DFT results

Q: What does rev-vdW-DF2 give for Ru(acac)2* + H* → Ru(acac)* + Hacac* on Ru(0001) (Hacac: acetylacetone (enol), acac: acetylacetonate) (remark: the saddle is only one stage's, and another may be higher; DFT didn't follow the whole path)?
A: The dTS(Ru-O), breaking bond is 2.13 Å, the TS O···H distance (bond formation) is 1.00 Å, the transition-state imaginary-mode wavenumber with immobile slab atoms, sign dropped is 31 1/cm, the net Bader charge of the adsorbate at the transition state is -0.62 e and the zero-point energy contribution to the forward activation barrier is 0.10 eV.